We ran hybrid DFT (HSE06) on V_O–H complex near the a-HfO2/a-In2O3 interface (a-HfO2 side of interface 1, d = 5.4 Å) (remark: one site in one model; shallow levels aren't counted; the passivant doesn't stay bonded at the defect; includes a wider rearrangement of the stack) and found that its stable charge state q for any EF in the a-In2O3 gap is 3 e.